First-principles data

* TlZnMoO5H (P2_1): r²SCAN electronic permittivity by r2SCAN 3.78
* AgScS2 (P-3m1): r²SCAN electronic permittivity by r2SCAN 9.12
* Ga2MgTe4 (I-4): r²SCAN electronic permittivity by r2SCAN 7.74
* Na2TlAgF6 (R3): r²SCAN electronic permittivity by r2SCAN 2.33
* Hg2GeSe2S2 (P2_1): r²SCAN electronic permittivity by r2SCAN 8.08
* Al2AuAgTe4 (I-4): r²SCAN electronic permittivity by r2SCAN 8.87
* LiBTe2 (I-42d): r²SCAN electronic permittivity by r2SCAN 7.24
* Na2KBP2 (C2/m): r²SCAN electronic permittivity by r2SCAN 3.97
* AlCsO2 (Fd-3m): r²SCAN electronic permittivity by r2SCAN 3.08
* KI2O5F (Pc): r²SCAN electronic permittivity by r2SCAN 3.17
* AcBO3 (P2_1/m): r²SCAN electronic permittivity by r2SCAN 3.25
* Zn3YN3 (P6_3/mmc): r²SCAN electronic permittivity by r2SCAN 7.42